Computed values

Co3RuSc2 [R-3m]
functional: MACE-MPA-0 (machine-learned potential)
formation energy: -0.35 eV/atom

In2Sc6O [Fm-3m]
functional: DFT (PBEsol)
formation energy: -1.01 eV/atom

MgCa3O [Pm-3m]
functional: hybrid DFT (HSE06)
remark: doubtful: it includes the strain energy of another functional's geometry
formation energy: -1.14 eV/atom

CuMgBa2 [R3m]
functional: optB88-vdW
formation energy: -0.06 eV/atom